Calculations on HfS4Si (I4_1/amd) with MACE-MPA-0 (machine-learned potential) yield a bulk modulus B of 80 GPa.
Calculations on Al3CuNi (P3m1) with SevenNet-0 (machine-learned potential) yield a wavenumber of the lowest-lying optical phonon at the Brillouin zone centre (negative if imaginary) of 109.7 cm^-1.
With SCAN, we obtain for hcp yttrium (pressurized to 2 GPa) a N(E) within ~0.2 eV of EF of 1.827 states/eV per atom and a Fermi velocity averaged over the Fermi surface of 2.813 10⁵ m/s.
With DFT (PBEsol), we obtain for B2 TiRu (Pm-3m) a unit-cell parameter a of 3.044 Å, a D_calc of 8.766 g/cm³, an average nearest-neighbour interatomic distance of 2.636 Å and an average distance from Ti to its 8 nearest neighbors of 2.636 Å. When it is measured, a = 3.067 Å (B2).